DFT results

compound, symmetry, case, functional, result, measured
PbSnSSe, R3m, "(11-20)-oriented surface, 8.4 Å film", WC, surface energy σ 0.4 J m-2, -
ScNb2VB4, Amm2, "Mn substitutional on vanadium (Mn_V), 1 in 4", GGA-PBE, a-axis lattice constant 6.199 angstrom; length of lattice vector b 3.297 angstrom; unit-cell parameter c 8.725 angstrom; average distance from the impurity site to the 6 nearest atoms 2.311 angstrom; ΔV_atom/V_atom -0.548 %, -
ordered Hg0.5Zn0.5Se, R3m, "(11-20)-oriented surface, 6.3 Å film", GGA-PBE, ⟨dNN⟩ 2.492 angstrom; film thickness measured between the outermost atomic centers 4.775 angstrom; shortest interatomic distance d_min 2.423 angstrom, -
Hf2Zr2S4TeSe3, -, sheet, GGA-PBEsol, ⟨dNN⟩ 2.593 angstrom; thickness d from the bottommost to the topmost atom 3.536 angstrom; a-axis lattice constant 7.348 angstrom; length of lattice vector b 12.76 angstrom; mean nearest-neighbour (NN) distance of selenium for a coordination number of 3 2.660 angstrom; mean nearest-neighbour (NN) distance of tellurium for a coordination number of 3 2.883 angstrom, -
δ′-Ti2N, -, "(001)-oriented surface, 6.7 Å film", DFT-LDA, theoretical Eg 0.0 eV, -
theta-TaN, P-6m2, "(11-20) surface, 10.2 Å film", PW91, work function 4.5 eV, "TaN (phase not stated): work function 4.3 eV (film, approximate, gate metal)"
LiGeSi, R3m, "(11-20) surface, 9.7 Å film", PBEsol+D3(BJ)+SOC, theoretical Eg 0.0 eV, -
β-Si3N4, P63/m, "(0001)-oriented surface, 7.3 Å film", PBE+D3(BJ), conduction band minimum below the vacuum level 3.9 eV, Si3N4 (amorphous): electron affinity 2.1 eV